First-principles data

compound & symmetry & case & theory & density of states within about 0.4 eV of the Fermi level [states/eV per atom] \\
\hline
V3B2 & P4/mbm, No. 127 & Cd incorporated on the vanadium sublattice (12-fold site), 1/18 substitution & DFT (LDA) & 0.442 \\